[r2SCAN with the gap of HSE06, with independent particles] Cu2MgGeSe4 (I-42m, #121): highest principal refractive index at 1550 nm = 3.04
[r2SCAN with the gap of HSE06, with independent particles] Ag3PS4 (Pmn21, #31): highest principal refractive index at 1550 nm = 2.53
[r2SCAN with the gap of HSE06, with independent particles] K4BeP2 (R-3m, #166): highest principal refractive index at 1550 nm = 2.34
[r2SCAN with the gap of HSE06, with independent particles] BiTaO4 (Pnna, #52), gap: HSE06, wavelength: 1550, height: 310: highest principal refractive index at 1550 nm = 2.25
[r2SCAN with the gap of HSE06, with independent particles] Au8GeS6 (Pna21, #33): highest principal refractive index at 1550 nm = 2.93
[r2SCAN with the gap of HSE06, with independent particles] zinc-blende GeC: highest principal refractive index at 1550 nm = 2.63
[r2SCAN with the gap of HSE06, with independent particles] AlSiTe (R-3m, #166): highest principal refractive index at 1550 nm = 2.94
[r2SCAN with the gap of HSE06, with independent particles] AgCuInGaTe4 (I-4, #82): highest principal refractive index at 1550 nm = 3.14
[r2SCAN with the gap of HSE06, with independent particles] ordered ZnSe0.875S0.125 (F-43m, #216): highest principal refractive index at 1550 nm = 2.46
[r2SCAN with the gap of HSE06, with independent particles] Cu2CdGeSeS3 (Cm): highest principal refractive index at 1550 nm = 2.90
[r2SCAN with the gap of HSE06, with independent particles] HgGa4P4Se (Cm, #8): highest principal refractive index at 1550 nm = 3.13
[r2SCAN with the gap of HSE06, with independent particles] MgBe2P2 (P-3m1, #164): highest principal refractive index at 1550 nm = 3.01